Computed values

Re in P63/mmc, free-standing 1.9 nm thick (10-11) film, 18 atomic layers, both faces Re-terminated and cut 0.35 Å above the next layer, 300 K, current along [11-2-3]
functional: r²SCAN
remark: not checked against measurements
ballistic conductance per width G/W at -0.2 eV relative to the Fermi level: 18.6 G₀/nm
ballistic conductance per width G/W at -0.1 eV relative to the Fermi level: 18.4 G₀/nm
ballistic conductance per width G/W at +0.1 eV relative to the Fermi level: 15.9 G₀/nm
ballistic conductance per width G/W at +0.2 eV relative to the Fermi level: 16.7 G₀/nm